When Pb3SnTi2O9 (Cmmm) is calculated with MACE-MPA-0 (machine-learned potential), the volume per atom is 13.0 Å³ per atom.
When a freestanding sheet of ordered In0.5Ga0.5S (biaxially strained in plane by +1%) is calculated with optB86b-vdW, the E_strain is 1.407 meV per atom and the average in-plane stress (tensile positive) is 0.857 N/m.
When AgScSe2 (No. 141) (-2% uniaxial strain parallel to [110]) is calculated with MACE-MPA-0 (machine-learned potential), the E_strain is 1.414 meV per atom and the uniaxial normal stress (compression negative) is -0.982 GPa.
When Dy4Co3Ga16 (No. 123) is calculated with PBE, the a is 6.026 angstrom and the cell parameter along the c axis is 11.11 angstrom.